a thermal average over PBEsol's bands (fitted to HSE06's, with spin-orbit coupling) predicts that antifluorite Na2S (Fm-3m) (carriers: holes) has a holes' conductivity mass on HSE06's bands of 3.454 mₑ.
DFT-r2SCAN gives YInSn2 (P4/mmm) a formation energy of -0.46 eV per atom.
r2SCAN+D4 gives dichlorophosphazene (I-42d) a magnetic moment of 0.00 μB per atom.
DD-r2SCANH with spin-orbit coupling predicts that RbBaScBr6 (P2_1) has a calculated band gap of 5.96 eV.
r2SCAN, averaged at 300 K predicts that Pb2YSbO6 (Fm-3m) has a mean hole mass of 1.86 mₑ.
DFT-PBE gives rocksalt thorium monocarbide (Fm-3m) (compare: elements) a band gap in PBE of 0.00 eV. In the lab, it shows a band gap of 0 eV (a metal, no gap).
r2SCAN+rVV10 predicts that Y3Si3Cl2 (C2/m) has a spin polarisation of the current, negative for the minority spin of 0.0 %, a root-mean-square Fermi velocity of 3.36 10⁵ m/s, a lowest plasma frequency of any direction of 0.94 eV, a resistivity times mean free path of 40.0 10⁻¹⁶ Ω m², a resistivity times mean free path, along the best axis of 21.8 10⁻¹⁶ Ω m² and a resistivity times mean free path, along the worst axis of 164.0 10⁻¹⁶ Ω m².
r2SCAN, of the electrons alone, at long wavelengths gives CsAgTe (P4/nmm) a birefringence of 0.385 and a refractive index of 2.449.
DFT-r2SCAN predicts that Hf2TcRh (Fm-3m) has a volume of 17.1 Å³ per atom.
DFT-r2SCAN gives Ba2In2O5 (Ima2) a formation energy of -2.32 eV per atom.
DFT-PBEsol predicts that α-lithium gallate has a rise of pressure for each kelvin at fixed volume and 300 K by PBEsol of 5.82 MPa/K.
r2SCAN+rVV10 predicts that Rb2TlSbI6 (P-1) has a magnetic moment of 0.00 μB per atom.
DFT-r2SCAN predicts that lead(II) bromide (P-3m1) has a hole mass in the heaviest direction of 0.96 mₑ, a density-of-states mass of the holes of 1.47 mₑ, a holes' distance to the next band at their edge of 0.91 eV and a holes' least distance to the next band, among the states near their edge of 0.81 eV.
r2SCAN+rVV10 gives Mg2AsI (P3m1) a volume of 26.4 Å³ per atom.
r2SCAN+rVV10 predicts that KPbClF2 (Cmcm) has a formation energy of -2.47 eV per atom.
DFT-r2SCAN gives Lu2In4O9 (P-3c1) a formation energy of -2.48 eV per atom.
r2SCAN with independent particles and HSE06's gap, at long wavelengths gives γ′-gallium selenide (gap: HSE06, wavelength: 589, thickness: 500) a long-wave refractive index by independent particles of 2.71 and a long-wave birefringence by independent particles of 0.031. Experimentally, GaSe (phase not stated) has a refractive index of 2.94 (at 589 nm) and a size of the birefringence of 0.376 (at 10600 nm).
DFT-r2SCAN predicts that LiInSn4 (P4/mmm) has a formation energy of 0.02 eV per atom.
r2SCAN+rVV10 gives Cu2PdSn (F-43m) a least plasma energy over polarisations of 8.18 eV, a share of sunlight that a flat surface absorbs of 26 % and a plasmonic quality −ε1/ε2 at 800 nm of 7.37.
DFT-r2SCAN predicts that cesium heptafluoroxenate (P2_13) has an electronic permittivity of 2.44, a lowest optical vibration at Γ of 36 cm⁻¹, a highest vibration at Γ, with the longitudinal shift of 567 cm⁻¹ and a mean frequency of the polar vibrations of 65 cm⁻¹.
DFT-r2SCAN predicts that Pd2AgAuH2 (Cmmm) has a volume of 11.6 Å³ per atom.
r2SCAN+rVV10 predicts that LiAgI2 (Pmc2_1) has a change of the mean refractive index with pressure of 28.03 10⁻³ per GPa, a largest stress-optic coefficient of 55.9 per TPa, a largest acousto-optic figure of merit for longitudinal sound of 35.75 10⁻¹⁵ s³/kg and a largest Brillouin figure n⁷p²/ρv of 446.6 10⁻⁹ m² s/kg.
DFT-r2SCAN gives La2Rh2In (P4/mbm) a formation energy of -0.78 eV per atom.
DFT-PBEsol predicts that TiMoC2 (P6_3/mmc) has a phonon-limited resistivity at 300 K along the best direction of 27.05 μΩ cm, a ratio of the highest to the lowest resistivity by direction of 1.46, a phonon-limited resistivity at 77 K by Ziman's formula of 1.71 μΩ cm, a rise of the phonon-limited resistivity with temperature at 300 K of 0.514 % per K, a Drude lifetime of the electrons at 300 K of 57.3 fs and a plasma energy in PBEsol of 1.68 eV.
anisotropic Eliashberg theory in r2SCAN predicts that Sr2Rh3Pd (R-3m) has a superconducting temperature by anisotropic Eliashberg theory in r2SCAN of 3.1 K.
r2SCAN+rVV10 predicts that TaSiC2 (P3m1) has a formation energy of -0.33 eV per atom.
Boltzmann equation in PET-MAD, on a structure that the potential relaxed and DFT didn't gives RbBaBi (Pnma) (temperature: 300) a mean lattice thermal conductivity at 300 K by the Boltzmann equation in a learned potential of 0.70 W/(m K), a lattice thermal conductivity in its best direction at 300 K by the Boltzmann equation in a learned potential of 0.79 W/(m K), a lattice thermal conductivity in its worst direction at 300 K by the Boltzmann equation in a learned potential of 0.56 W/(m K), a ratio of the best direction's lattice thermal conductivity to the worst's at 300 K by the Boltzmann equation in a learned potential of 1.42, a mean lattice thermal conductivity with one isotope of each element at 300 K by the Boltzmann equation in a learned potential of 0.70 W/(m K) and a mean width of the phonons, as a share of their frequency, at 300 K by the Boltzmann equation in a learned potential of 2.0 %.
r2SCAN+rVV10 predicts that Cs2TiGe3O9 (P6_3/m) has a formation energy of -2.28 eV per atom.
DFT-r2SCAN predicts that cubic zinc peroxide has a formation energy of -0.89 eV per atom. Experimentally, ZnO2 (Pa-3) has a formation enthalpy of -300 kJ/mol.
AMSET (r2SCAN's bands fitted to HSE06's, with spin-orbit coupling) predicts that Y2CBr2 (P-3m1) has a Seebeck coefficient with 10¹⁹ electrons per cm³ at 300 K by AMSET of -303 μV/K, a conductivity with 10¹⁹ electrons per cm³ at 300 K by AMSET of 105 S/cm, a rate at which polar phonons scatter electrons in the pure crystal at 300 K of 63.2 per ps and a share of polar phonons in the pure crystal's scattering of electrons at 300 K of 96 %.
DFT-r2SCAN predicts that NaSi2BO6 (P1) has a density of 2.50 g/cm³, an energy above competing phases of 51 meV/atom and a cohesive energy of 6.13 eV/atom.
DFT-HSE06 predicts that K2AgSbS3 (Cm) has a magnetic moment of 0.00 μB per atom.